Simulation summary

m-ZrO$_{2}$, Ti-F pair (Ti$_{\mathrm{Zr}}$–F$_{\mathrm{i}}$), charge -2, spin 1/2, about C1 symmetry, nucleus: O with 2 Zr at 2.04 to 2.07 Å, 1 Ti at 2.13 Å and 1 F at 2.30 Å, 2.13 Å from the atom with the most spin by HSE06 => principal component of A(¹⁷O) with the smallest absolute value -1.98 MHz, intermediate-magnitude principal value of the ¹⁷O hyperfine tensor 3.22 MHz, ¹⁷O HFC principal value A$_{ii}$ (greatest in magnitude) 3.75 MHz, A$_{iso}$^core(¹⁷O) 0.10 MHz
hexagonal La$_{2}$O$_{3}$, clean (0001) surface, etch step Cl2(g) → Cl (on 1 La) + Cl (on 2 La and 1 O) (Cl2 breaking its Cl-Cl bond), simulation box with 1.20 nm² in-plane area by r²SCAN+rVV10 (remark: the molecule's bond ends only stretched, and its full parting wasn't followed) => outward dipole moment of the cell with the products adsorbed, relative to the unreacted surface -0.55 e Å
luzonite Ga$_{3}$AlAs$_{4}$ in P$\bar{4}$3m, no. 215, Cd replacing Al (Cd$_{\mathrm{Al}}$), ordered phase of the alloy by HSE06 (remark: not checked against measurements) => max. stable charge state q 0.00 e, minimum stable charge q$_{min}$ -1 e
amorphous ternary oxide containing indium and gallium in a mole ratio of 1 to 2, Ga atom (bonded to 5 O at 1.83 to 1.99 Å), no defects, quench #4 by r²SCAN with semicore states (remark: such values missed their lab check; a learned potential made the glass) => C_Q (e²qQ/h) of ⁷¹Ga -19.5 MHz
gaseous SiCl2(NiPr2), name: dichloro(diisopropylamido)silicon by G0W0@ωB97X-D3(BJ)//ωB97X-D3(BJ) (remark: not checked against measurements) => vertical ionization energy from occupied level 1 (counted from the HOMO, degenerate levels as one) 7.9 eV, vertical ionization energy from occupied level 2 (counted from the HOMO, degenerate levels as one) 9.1 eV, vertical ionization energy from occupied level 3 (counted from the HOMO, degenerate levels as one) 9.7 eV, vertical ionization energy from occupied level 4 (counted from the HOMO, degenerate levels as one) 11.3 eV, vertical ionization energy from occupied level 5 (counted from the HOMO, degenerate levels as one) 11.6 eV, vertical ionization energy from occupied level 6 (counted from the HOMO, degenerate levels as one) 11.8 eV
aqueous cleavage of the Si-O bond of Si(OH)2-O in the ring Si(OH)2O(SiH2O)3 (a cluster model of SiO2) by OH⁻ with N(CH3)4⁺, with 3 extra water molecules treated explicitly, 1 mol L⁻¹ preassembled etchant, via an associative pathway by LC-ωPBE-D3(BJ)/SMD//B3LYP-D4 (remark: this method missed its lab check) => reactant-complex free energy at 25 °C, referenced to the free reactants -19.0 kJ mol⁻¹, Gibbs free energy of the first transition state (Si-O bond formation and H transfer) relative to the separated reactants at 25 °C 38.1 kJ mol⁻¹, Gibbs free energy of the intermediate (adduct) relative to the separated reactants at 25 °C -3.2 kJ mol⁻¹, ΔG$_{TS2}$ relative to the free reactants (Si-O breaking, T = 25 °C) 25.2 kJ mol⁻¹, G(product complex) − G(separated reactants) at 25 °C -21.7 kJ mol⁻¹
pristine palladium (111) substrate, C atom (bonded to O and 2 C, and to Pd of the surface; C-O 1.33 Å, C-C 1.47 to 1.53 Å, C-surface Pd 2.12 Å) of intact adsorbed hexafluoroacetylacetone (enol), coverage 0.95 × 10¹⁴ cm⁻² by r²SCAN ΔSCF on r²SCAN+rVV10 geometries (remark: not checked against measurements) => core-level C 1s binding-energy shift (relative to C bonded to O and 2 C in gaseous Hhfac, 1.23, 1.43 and 1.54 Å from its heavy neighbours, after adding the adsorbate-free surface's work function) -3.58 eV, initial-state part of the C 1s shift (relative to C bonded to O and 2 C in gaseous Hhfac, 1.23, 1.43 and 1.54 Å from its heavy neighbours, after adding the adsorbate-free surface's work function) -0.30 eV, final-state (screening) part of the C 1s shift (relative to C bonded to O and 2 C in gaseous Hhfac, 1.23, 1.43 and 1.54 Å from its heavy neighbours, after adding the adsorbate-free surface's work function) -3.28 eV
the gas-phase dissociative electron attachment e⁻ + FeCpEt(CO)2 → FeEt(CO)2⁻ (rearranged) + Cp by ωB97M-V//ωB97X-D3(BJ) (remark: not checked against measurements; the double hybrid and the other functionals disagree; spin-contaminated) => thermochemical threshold E$_{th}$(0 K) 2.13 eV
AlN in P63mc, interstitial O at the threading mixed (a+c) dislocation, Burgers vector 1/3⟨11-23⟩, line along [0001], glide plane (1-100), lowest core structure found, one defect per 10.0 Å of line by r2SCAN (remark: not checked against measurements) => charge transition level ε(+1/0) at the dislocation core, relative to the bulk VBM 1.20 eV, charge transition level ε(0/-2) at the dislocation core, relative to the bulk VBM 2.43 eV, bulk defect level (+2/0) above E$_{v}$ 1.23 eV, bulk defect level (0/-2) above E$_{v}$ 2.70 eV
MgO, Al-Li pair (Al$_{\mathrm{Mg}}$–Li$_{\mathrm{Mg}}$), charge 0, atom: O with 1 Al at 1.93 Å, 4 Mg at 2.06 to 2.22 Å and 1 Li at 2.18 Å, 1.9 Å from the defect by r²SCAN ΔSCF (remark: such values missed their lab check) => O 1s core-level shift relative to the perfect crystal 0.07 eV, initial-state component of the oxygen 1s XPS chemical shift, referenced to the defect-free host 0.09 eV, ΔE$_{B}$(O 1s) due to final-state effects (vs. the pristine host) -0.02 eV
a-InGaZnO (In:Ga:Zn = 1:2:1), O atom (bonded to 2 Ga and 1 Zn; 2.64 Å from the defect) at an O vacancy holding two H (charge 0; as two H on metals; the missing O was bonded to 2 In, 1 Ga and 1 Zn; nearest metals Zn at 2.1 Å, In at 2.2 Å, Ga at 2.3 Å, In at 2.4 Å and In at 3.3 Å) by HSE06 on r²SCAN geometries (remark: such values missed their lab check; a learned potential made the glass) => oxygen-17 quadrupolar coupling C_Q 6.26 MHz
the gas-phase dissociative ionization e⁻ + Co(MeCp)(chd) → Co(MeCp)⁺ + chd + 2 e⁻, chd: 1,3-cyclohexadiene by ωB97M-V//ωB97X-D3(BJ) (remark: not checked against measurements; the double hybrid and the other functionals disagree) => thermochemical threshold E$_{th}$(0 K) 8.89 eV
TS1 for Si–O cleavage by HF in the SiGe cluster model Si(GeH$_{3}$)$_{3}$-OH in aqueous solution, 3 further explicit waters, etchant at 1 mol/L, associative path; at this point: Si-F forms and 2 H transfers by B3LYP-D4/C-PCM => interatomic distance r(Si-O) for the bond to the departing group 1.711 Å, imag. freq. (abs. value) 266 1/cm, bond-forming Si–F distance 1.921 Å, attack angle relative to the bond to the leaving group 85 degrees
gaseous TiHCl3, name: trichlorohydridotitanium by binary-encounter-Bethe (BEB) theory on G0W0 levels//ωB97X-D3(BJ) (remark: not checked against measurements) => total electron ionization cross section at 200 eV 10.4 Å², total electron ionization cross section at 500 eV 6.01 Å², total electron ionization cross section at 1000 eV 3.63 Å²
zinc-blende InP in F-43m, Mg on In's site next to P on In's site, charge 0, spin 1/2, about C1 symmetry, nucleus: In with 4 P at 2.54 to 2.61 Å, 6.43 Å from the atom with the most spin by DD-PBE0 on HSE06 geometries (remark: the isotropic part lacks core polarization) => ¹¹⁵In isotropic hyperfine constant 128 MHz, ¹¹⁵In dipolar hyperfine coupling T (A∥ = A$_{iso}$ + 2T) 5.78 MHz
diffusion of the Ti self-interstitial along the Σ3 (111)[1-10] symmetric tilt grain boundary in rock-salt TiN by PBEsol (remark: not checked against measurements) => point-defect segregation energy from bulk TiN (negative if exothermic) -1.64 eV
thermal ALD of Mo2N on Mo/N-terminated β-Mo2N(001) from MoI4, then H2, then NH3, doses: 10 Pa for 2 s then 100 Pa for 10 s then 100 Pa for 10 s, with 5 s purges by a mean-field microkinetic model on optB88-vdW//rev-vdW-DF2 (worse than guessing on published processes) (remark: this model missed its lab check; the model lacks some of a nitride's states, so a lack of growth may be false; growth from the precursor alone may be false; saturation is unsure, as dense layers rebuild the surface; self-limited growth, off the film's composition; the amount may depend on the film's assumed reach) => net Mo GPC at 400 °C 29 atoms/nm², net N GPC at 400 °C 29 atoms/nm²
HfO$_{2}$/SiO$_{2}$/strained-Si$_{0.75}$Ge$_{0.25}$(001) stack (Si in-plane lattice parameter), Si atom (bonded to 1 H at 1.47 Å, 2 Si at 2.34 to 2.35 Å and 1 Ge at 2.39 Å; bonded to the added H; 1.5 Å into the Si0.75Ge0.25 from the Si0.75Ge0.25/SiO2 interface at the channel's upper face) at a Si vacancy with added 4 H (charge 0; 3.0 Å into the Si0.75Ge0.25 from the Si0.75Ge0.25/SiO2 interface at the channel's upper face) in a stack by r²SCAN ΔSCF on HSE06 geometries (remark: atoms' shifts narrowly missed their lab check; one small model of the interface; the alloy is an ordered stand-in; the frozen core made Si's shifts 12% too large in test molecules) => ΔBE (Si 2p, same atom, with defect minus without) -0.07 eV
the reaction CH2C(C)CH2* → CH2C(C)CH* + H* on Al-terminated D023-ZrAl3(110) by harmonic transition-state theory on r²SCAN+rVV10//rev-vdW-DF2 (remark: the same calculation in rev-vdW-DF2 missed its lab check on barriers) => log10 of the forward rate coefficient in s⁻¹ at 200 °C -0.7, log10 of the forward rate coefficient in s⁻¹ at 300 °C 1.7, log10 of the forward rate coefficient in s⁻¹ at 400 °C 3.4, log10 k$_{b}$ (s⁻¹ per site, unit coverages) at 300 °C 1.3
amorphous InGaZnO4 of low density (5.53 g/cm³), O atom (of a hydroxyl; neighbours Ga at 1.90 Å (which has 5 O), Zn at 2.10 Å (4 O), Zn at 2.13 Å (4 O); H at 0.993 Å; 0.99 Å from the defect) at interstitial H (charge +1; as a hydroxyl; nearest metals Ga at 2.3 Å, Zn at 2.4 Å, Zn at 2.5 Å, Zn at 2.5 Å and Ga at 2.9 Å) by r2SCAN (remark: not checked against measurements; a learned potential made the glass; without the cell's charged background, about 0.2 eV higher per unit of positive charge; with the core hole its sign may differ) => O 1s XPS binding energy shift (initial-state approximation) referenced to the mean of all O sites in the defect-free film 0.98 eV, defect-induced initial-state shift in the O 1s binding energy of the same atom 1.45 eV
step MoCl$_{4}$* + H* -> MoCl$_{3}$* + HCl* on Si-terminated tetragonal MoSi$_{2}$(112) at 7.3 H per nm² precoverage, slab area 1.24 × 10⁻¹⁴ cm² per cell by RPBE//rev-vdW-DF2 (remark: the barrier may be too high, as the path starts above the reactants' lowest state; the surface itself rearranges; the layer rearranges into a higher form than its reference, and a lower one may exist; the barrier may be too low, as DFT didn't follow the whole path; only an estimate, as no saddle converged) => activation barrier with respect to the separately adsorbed reactants 1.66 eV, ΔE$_{a}$,app (covered − clean), with gas-phase reference states 1.42 eV
PtAl$_{2}$ in Fm$\bar{3}$m, no. 225, vacancy-mediated Ti diffusion, substituting for Al, as a complex with a vacant Al site by PBEsol on r²SCAN geometries (remark: not checked against measurements) => solute–vacancy binding enthalpy at 0 K (positive when the pair is bound) 0.12 eV
Rh in Fm$\bar{3}$m, no. 225, free-standing 2.96 nm thick (110) film, thickness of 22 atomic planes by PBEsol on rescaled r²SCAN geometries (remark: functionals differ widely on its moments) => density of states at the Fermi level 1.38 states/(eV atom)
amorphous GeSe network, one N2 molecule, at one cell's bottleneck, in a ring of 10 Ge and 6 Se atoms, centred 2.32 Å from the nearest atom of the undisturbed glass, closest contact N to Se 2.79 Å by PBE0-D3(BJ) on r²SCAN+rVV10 geometries (remark: not checked against measurements; a learned potential made the glass) => bottleneck energy of the easiest permeation path through the glass, relative to the permeant in vacuum 0.93 eV, E$_{TS}$ − E$_{min}$ for diffusion (TS: highest point of the easiest path through the glass, min: lowest-energy site) 1.21 eV
gaseous NbF4(NHtBu)⁺, doublet, cation of: (tert-butylamido)tetrafluoroniobium by ωB97X-D3(BJ) (remark: the ion is at best metastable) => niobium–fluorine distance (centre to ligand) 1.810 Å, Nb–N distance 2.242 Å, minimum F-Nb-F angle 95 degrees, θ$_{max}$(F–Nb–F) 119 degrees, θ$_{min}$(F–Nb–N) 81 degrees, maximum bond angle θ(F-Nb-N) 176 degrees
polar Pca2₁ ZrO$_{2}$ with cation-site fractions of 3.12% Mg and 3.12% W, stress-free, one SQS (Zr$_{30}$MgWO$_{64}$), homogeneous switching, polar layers become spacers and spacers become polar by LDA (remark: not checked against measurements) => energy of the switched state referenced to the as-built state, dopants staying on the same sites -1.0 meV per formula unit, P$_{sp}$ (half the switching charge along c) 55.8 μC/cm²
fluorinated m-HfO$_{2}$($\bar{1}$11), F areal density 18.3 × 10¹⁴ cm⁻², reaction Hf(PMe3)* + 4 F* → Hf vacancy + HfF4(PMe3)(g) at a top Hf atom (originally bonded to 6 F; already out on the surface, 6.3 Å from its lattice site), rebuilt surface structure, A$_{cell}$ = 1.31 nm² by HSE06-D3(BJ)//r²SCAN+rVV10 (remark: not checked against measurements; a state may be metastable; the surface has many rebuilt forms, and lower ones may exist; the surface is metastable, as it has a lower form) => etch product desorption energy 3.26 eV
rutile TiO$_{2}$, Pt replacing Ti (Pt$_{\mathrm{Ti}}$), charge +1, spin 1/2, about C1 symmetry, nucleus: Ti with 6 O at 1.82 to 2.12 Å, 2.12 Å from the atom with the most spin by PBEsol on HSE06 geometries => ∫(ρ↑ − ρ↓) dV over the atom's Voronoi cell -0.007 electrons
Os in P6$_{3}$/mmc, no. 194, vacancy-mediated Re diffusion, substituting for Os, as a complex with a vacant Os site by RPBE on r²SCAN geometries (remark: not checked against measurements) => E$_{m}$ in the (001) plane 3.01 eV, upper bound on the 3D migration barrier 3.15 eV, peak energy of the highest impurity–vacancy exchange step, measured from the most strongly bound impurity–vacancy pair 2.92 eV, solute–vacancy binding enthalpy at 0 K (positive when the pair is bound) -0.02 eV
reaction PtO(MeCp)* → PtO* + (MeCp)* on Pt(111) by optB88-vdW//rev-vdW-DF2 (remark: the same calculation in rev-vdW-DF2 missed its lab check; an adsorbate's ring lies on the surface, and has nearly left its metal; the barrier may be far too high, as the path may not begin at the reactant's lowest pose) => activation energy from the adsorbed reactant 0.64 eV
amorphous ternary oxide containing indium and zinc in a mole ratio of 5 to 1, In atom (bonded to 5 O; 2.69 Å from the defect) at an O vacancy holding two H (charge +2; as one H on metal and a hydroxyl; the missing O was bonded to 3 In; nearest metals In at 1.9 Å, In at 2.2 Å, In at 2.7 Å, In at 3.1 Å and In at 3.3 Å) by r2SCAN (remark: such values missed their lab check, which had only other elements; a learned potential made the glass) => indium-115 quadrupolar coupling C_Q 190 MHz, electric-field-gradient (EFG) asymmetry η 0.13
aqueous-phase H$_{2}$SO$_{5}$ oxidation of the Si-H bond, with Si(OSiH$_{3}$)(SiH$_{3}$)$_{2}$-H as a cluster model of the native oxide of silicon, 1 mol dm⁻³ preassociated etchant, 3 further water molecules treated explicitly, oxidation in one elementary step by ωB97M-V/SMD//B3LYP-D4 (remark: this method missed its lab check) => reactant-complex free energy at 25 °C, referenced to the free reactants 29.0 kJ mol⁻¹, transition-state Gibbs free energy relative to separated reactants, Si-O and H-O formation, Si-H and O-O cleavage and H transfer at 25 °C 134.1 kJ mol⁻¹, G(product complex) − G(separated reactants) at 25 °C -421.1 kJ mol⁻¹